Simulation summary

Ru substituting for Al at the coincidence interface of Al3Sc(111) with Ru(0001), most stable site, one solute atom per 0.87 nm², matched at 3:13 surface cells, rotated by 16.1°, Ru strained by 2.7% and 2.7%
functional: r2SCAN
remark: an idealized interface, with no sites tried inside the Ru
solute-to-nearest-Al distance for the Ru solute: 2.71 Å
solute-to-nearest-Sc distance for the Ru solute: 2.79 Å
atoms-in-molecules (AIM) charge of the Ru solute atom: -2.35 e
Ru solute Voronoi volume: 16.0 Å^3